crystal & theory & remark & result \\
\hline
P63/mmc BN(0001) on Fm-3m Pd(111) & r2SCAN+rVV10 & this method missed its lab check & static permittivity of the film's bulk crystal along the normal 3.34; electronic permittivity of the film's bulk crystal along the normal 2.77 \\
TiAlN₂(001) [rock salt (100)]/CdSnP₂(100) Schottky contact & r2SCAN+rVV10 with HSE06 band edges & this method failed a lab check: a barrier's change between two metals on one substrate & electron barrier 0.58 eV; hole barrier 0.62 eV \\
Ti₂AlC(0001)/cubic HfO₂(111) Schottky contact & r2SCAN+rVV10 with HSE06 band edges & this method failed a lab check: a barrier's change between two metals on one substrate & electron barrier 1.14 eV; hole barrier 4.30 eV \\
a-Hf₀.₉La₀.₁O₁.₉₅/Si heterojunction & dielectric-dependent PBE0 & a learned potential made the glass; this method failed its lab check & computed insulator gap 6.077 eV \\
NiSi₂/Si(001) Schottky contact, with Sn segregated at the interface & r2SCAN with HSE06 band edges & this method failed its lab check & electron barrier 0.21 eV; hole barrier 0.91 eV \\
a-Si₀.₉Al₀.₁O₁.₉₅/4H-SiC heterojunction & r2SCAN with hybrid band edges & a learned potential made the glass & hole barrier 3.361 eV \\
P-4m2 Ga2AsP(100) [zincblende (110)] on Fm-3m CaF2(110) & r2SCAN+rVV10 & - & work of separation 0.83 J/m²; shortest distance across 2.04 Å; interface dipole 2.55 eV \\
Ge₂Sb₂Te₅(0001)/MnTe(0001) stack & r2SCAN+rVV10 with HSE06 band edges & - & valence offset (film less substrate) 0.65 eV; conduction offset (film less substrate) -0.09 eV \\